Calculated properties

Crystal, Symmetry, System, Method, Remark, Result
monoclinic PtCu2, "C2/m, #12", at 16 GPa, HISS, -, density of states within about 0.2 eV of the Fermi level 0.242 states/eV per atom
cubic UNi2In, "Fm-3m, #225", +3.6% biaxial strain in the (001) plane, LDA, -, "density of states within about 0.2 eV of the Fermi level 1.541 states/eV per atom; mean Fermi velocity 1.714 10⁵ m/s; energy relative to the unstrained cell 33.03 meV/atom; mean in-plane stress, positive in tension 9.059 GPa"
tetragonal Ba2SrRuO6, "I4/m, #87", -, PBEsol, -, density of states within about 0.2 eV of the Fermi level 0.542 states/eV per atom; spin polarisation near the Fermi level 89.53 %; largest spin moment on one atom 1.237 μB
Ba2AgAu4Sb3, P-4m2, "+2.25% uniaxial strain along [110], other dimensions held", PBEsol, -, "density of states within about 0.2 eV of the Fermi level 0.280 states/eV per atom; energy relative to the unstrained cell 2.910 meV/atom; uniaxial stress, positive in tension 1.783 GPa"
monoclinic ordered BaSi0.25Ge0.75, "Cm, #8", +0.8% uniaxial strain along [010], HSE06, -, "density of states within about 0.2 eV of the Fermi level 0.210 states/eV per atom; energy relative to the unstrained cell 0.385 meV/atom; uniaxial stress, positive in tension 0.473 GPa"
tetragonal MgY2Ni4Si3, "P-4m2, #115", +1% biaxial strain in the (110) plane, HSE06, -, density of states within about 0.2 eV of the Fermi level 0.394 states/eV per atom
YPd2Mg3, P6/mmm, on the lattice of YNi2Mg3, r2SCAN, -, density of states within about 0.2 eV of the Fermi level 0.539 states/eV per atom
Zr4PdSi4, C2/m, -, vdW-DF2, -, density of states within about 0.2 eV of the Fermi level 0.558 states/eV per atom
hexagonal HfMoN2, "P-6m2, #187", -, LAK, -, density of states within about 0.2 eV of the Fermi level 0.354 states/eV per atom
tetragonal Fe3Co4Si, "I4/mmm, #139", -, LDA, -, density of states within about 0.2 eV of the Fermi level 0.882 states/eV per atom; spin polarisation near the Fermi level -53.03 %; largest spin moment on one atom 2.671 μB
Nb2Co4Si3, P-3m1, on the lattice of Nb2Co4Al3, LDA, doubtful: this method may have relaxed the cell to another structure than the given one, density of states within about 0.2 eV of the Fermi level 1.030 states/eV per atom; spin polarisation near the Fermi level -12.36 %; largest spin moment on one atom 0.393 μB; magnetocrystalline anisotropy (positive for an easy axis) -0.005 meV/atom; magnetocrystalline anisotropy per volume (positive for an easy axis) -0.066 MJ/m³; orbital moment of the most magnetic element 0.016 μB
trigonal CdSnS, "P3m1, #156", -1.2% biaxial strain in the (0001) plane, PBEsol, -, "density of states within about 0.2 eV of the Fermi level 0.329 states/eV per atom; mean Fermi velocity 8.033 10⁵ m/s; energy relative to the unstrained cell 1.221 meV/atom; mean in-plane stress, positive in tension -0.666 GPa"
orthorhombic Ti5Pb, "Cmmm, #65", -, PBEsol, -, density of states within about 0.2 eV of the Fermi level 1.262 states/eV per atom
cubic MnFe2Si, "Fm-3m, #225", "+3% biaxial strain in the (001) plane, other dimensions held", LDA+SOC, -, "density of states within about 0.2 eV of the Fermi level 1.018 states/eV per atom; largest spin moment on one atom 2.445 μB; largest orbital moment on one atom, in size 0.018 μB"
tetragonal TiIrRhIn, "I-4m2, #119", -, optB86b-vdW, -, density of states within about 0.2 eV of the Fermi level 0.312 states/eV per atom; mean Fermi velocity 6.021 10⁵ m/s
hexagonal MnNi5, "P-62m, #189", -2.25% biaxial strain in the (0001) plane, mBEEF, -, density of states within about 0.2 eV of the Fermi level 0.765 states/eV per atom; spin polarisation near the Fermi level -60.65 %; largest spin moment on one atom 3.530 μB
tetragonal RhCo6Pt, "P4/mmm, #123", -3% biaxial strain in the (100) plane, PBEsol, -, "density of states within about 0.2 eV of the Fermi level 1.242 states/eV per atom; spin polarisation near the Fermi level -46.85 %; largest spin moment on one atom 1.748 μB; mean in-plane stress, positive in tension -10.42 GPa"
monoclinic Cu2SnO4, "C2/m, #12", on the lattice of Cd2SnO4, PBEsol, -, density of states within about 0.2 eV of the Fermi level 0.984 states/eV per atom
W2VS5Te, P3m1, -, HSE06+D3(BJ), -, density of states within about 0.2 eV of the Fermi level 0.051 states/eV per atom; spin polarisation near the Fermi level 51.31 %; largest spin moment on one atom 1.148 μB
1T-niobium disulfide, -, +2% uniaxial strain along [11-20], TPSS, -, density of states within about 0.2 eV of the Fermi level 0.625 states/eV per atom; mean Fermi velocity 4.369 10⁵ m/s
Ta2W3Mo2, R-3m, -, SCAN, -, density of states within about 0.2 eV of the Fermi level 0.396 states/eV per atom
SmNi2Sb2, I4/mmm, -, BEEF-vdW, not the ground state, density of states within about 0.2 eV of the Fermi level 1.828 states/eV per atom; spin polarisation near the Fermi level 72.29 %; largest spin moment on one atom 5.525 μB
trigonal AgScPt2Ga2, "P-3m1, #164", -, HSEsol, -, density of states within about 0.2 eV of the Fermi level 0.283 states/eV per atom
PbSi3, P-4m2, -, LDA, -, density of states within about 0.2 eV of the Fermi level 0.066 states/eV per atom